Calculated properties

When the reaction Ru(cod)* → Ru(cyclo[CCH2CH2CHCHCH2CH2CH])* + H* on Ru(0001) (cod: 1,5-cyclooctadiene) is calculated with optB88-vdW//rev-vdW-DF2 (remark: the same calculation in rev-vdW-DF2 missed its lab check), the activation energy from the adsorbed reactant is 0.32 eV. When the reaction Mo(CH2CHCH2)(Cp)* → Mo(CH2CHCH2)* + (Cp)* on Mo(111) is calculated with RPBE//rev-vdW-DF2 (remark: DFT didn't follow the whole path), the activation energy from the adsorbed reactant is 0.94 eV.